According to ωB97X-D3(BJ), gaseous CF3SF5⁺ (doublet, in loosely held pieces, cation of: trifluoromethylsulfur pentafluoride) has a Hirshfeld spin population on the C atom of 0.00 and a Hirshfeld spin population on the S atom of 0.46. According to ωB97M-V//r²SCAN+rVV10, the reaction Zr* + 4 F* + 2 Hhfac(g) → Zr vacancy + ZrF2(hfac)2(g) + 2 HF(g) at a top Zr atom (originally bonded to 6 F) on amorphous ZrF4 (1.39 nm² cell) (remark: r2SCAN+rVV10 missed its lab check on which materials etch; one site of one small amorphous model) has an overall reaction energy per atom removed of 2.46 eV. At the harmonic transition-state theory on r²SCAN+rVV10//rev-vdW-DF2 level, the MoSi<sub>2</sub>(110) surface step SiHCl<sub>3</sub>(a) → SiCl<sub>3</sub>(a) + H(a) (tetragonal phase, Mo/Si-terminated) (remark: the same calculation in rev-vdW-DF2 missed its lab check on barriers; the saddle is mainly another motion than the bond's breaking) shows a log10 of the forward rate constant in s⁻¹ (200 °C) of 10.0, a log10 of the forward rate constant in s⁻¹ (300 °C) of 10.4, a log10 of the forward rate constant in s⁻¹ (400 °C) of 10.6, a log10 of the backward rate constant in s⁻¹ (300 °C, per site at unit coverages) of 11.1 and a log10 of the reaction probability per collision from the gas (300 °C) of 0.0. According to transition-state theory with Eckart tunneling on PW6B95-D3(BJ)//ωB97X-D3(BJ), the reaction SiHCl<sub>3</sub>(g) + Si<sub>2</sub>H<sub>6</sub>(g) → SiH<sub>3</sub>SiCl<sub>3</sub>(g) + SiH<sub>4</sub>(g) (remark: not checked against measurements) has a log10 of the rate constant in cm³ molecule⁻¹ s⁻¹ (100 °C, high-pressure limit) of -48.6, a log10 of the rate constant in cm³ molecule⁻¹ s⁻¹ (200 °C, high-pressure limit) of -41.4, a log10 of the rate constant in cm³ molecule⁻¹ s⁻¹ (300 °C, high-pressure limit) of -36.7 and a log10 of the rate constant in cm³ molecule⁻¹ s⁻¹ (400 °C, high-pressure limit) of -33.4. At the one-shot HSE06 on r²SCAN+rVV10 orbitals and geometries level, an unsupported 4-cation-layer (010) slab cleaved from ferroelectric o-ZrO<sub>2</sub> (Pca21) (polar axis c, with 2 H2O taken up on each face per 27 Å² cell) (remark: the same calculation in r2SCAN+rVV10 missed its lab check; it may have no barrier to the lower form; only metastable) shows a surface energy (mean of both faces, relative to the crystal and free H2O at 0 K) of -0.06 J/m² and an energy change from the bare film (per H2O taken up, negative if favorable) of -1.493 eV. According to r²SCAN+rVV10, orthorhombic Pca2_1 Hf<sub>0.5</sub>Zr<sub>0.5</sub>O<sub>2</sub> with Y and Gd on 6.25% and 6.25% of the cation sites and compensating V_O on 3.12% of the O sites (stress-free, one quasi-random Hf14Zr14Y2Gd2O62 cell) has a density of 7.955 g/cm³ and an effective polar phonon frequency of 287 cm-1. At the HSE06 ΔSCF on r²SCAN+rVV10 geometries level, an O atom (in CO; bonded to C) of reacted CO (inserted into a surface Si-O bond) on dried amorphous SiO2, with strained, exposed Si and 1.4 free OH per nm² (coverage 0.69 per nm²) (remark: its lab check passed, but had no case like this; one small patch, and a learned potential made the glass; the surface is metastable, as it has a lower form; other products may be lower) shows a core-level O 1s binding energy (from the vacuum level of the adsorbate-free surface, calibrated to one measured line) of 538.13 eV and a core-level O 1s binding-energy shift (relative to the substrate's own line) of -0.03 eV. According to r²SCAN, tin incorporated on the carbon sublattice in 4H-silicon carbide (4H polytype, hexagonal (h) C site, charge +2) (remark: rough, as its electronic state depends on the k-points) has a displacement of Sn from the lattice site of 0.07 Å. At the LDA level, wurtzite GaN with Sr on 8.33% of the cation sites and Ti on 8.33% of the cation sites (stress-free, one quasi-random Ga40Sr4Ti4N48 cell) (remark: not checked against measurements) shows a longitudinal sound speed along c at open circuit of 7.32 km/s. According to LAK, C15 Pt<sub>2</sub>Y (r2SCAN structure) has a mean Fermi velocity of 5.10 ×10⁵ m/s. At the HSE06+rVV10 on r²SCAN+rVV10 geometries level, one Na atom on free-standing pristine monolayer h-BN, at 4% biaxial tension (remark: the same calculation in r2SCAN+rVV10 missed its lab check) shows a binding energy (at its deepest site, against the free atom, positive if bound) of 0.14 eV and an energy relative to the free atom (at the transition state for passing through) of 8.26 eV. At the RPBE level, Al<sub>3</sub>Sc (L12, Cu3Au structure type), Σ5 (310)[001] symmetric tilt GB, W on Al site (one solute atom per 1.06 nm²) (remark: not checked against measurements) shows a Rice-Wang change in the work of separation per solute atom (negative if embrittling) (solute at its most stable site on either fracture surface) of 0.85 eV.